{"compound": "gaseous Sc(SiMe3)Cl2⁺", "system": "doublet, rearranged, cation of: dichloro(trimethylsilyl)scandium", "method": "ωB97X-D3(BJ)", "d(Sc–Si) [angstrom]": 2.695, "minimum internuclear distance r_min(Sc–Cl) [angstrom]": 2.241}